Q: What does r2SCAN ΔSCF on HSE06 geometries give for a Si atom (bonded to 1 F at 1.66 Å, 1 N at 1.73 Å and 2 Si at 2.33 to 2.37 Å; bonded to the added F; 1.3 Å into the Si from the interface) at a regular Si-Si bond with added 2 F (charge 0; 1.3 Å into the Si from the interface) in a stack of SiO2/Si(001) structure after nitridation (remark: atoms' shifts narrowly missed their lab check; one small model of the interface; the frozen core made Si's shifts 12% too large in test molecules)?
A: The core-level Si 2p binding-energy shift (relative to the same atom without the defect) is 1.08 eV.

Q: What does r2SCAN ΔSCF give for the N–Sn complex (N_i–Sn_Si) in diamond cubic Si (charge -1, atom: Si with 1 N at 1.74 Å, 2 Si at 2.33 Å and 1 Sn at 2.61 Å, 1.7 Å from the defect) (remark: such values missed their lab check; one k-point can split like atoms by about 0.3 eV; the frozen core may make Si's shifts 10 to 20% too large)?
A: The core-level Si 2p binding-energy shift (relative to the perfect crystal) is 0.28 eV, the initial-state part of the Si 2p shift (relative to the perfect crystal) is 0.22 eV and the final-state (screening) part of the Si 2p shift (relative to the perfect crystal) is 0.06 eV.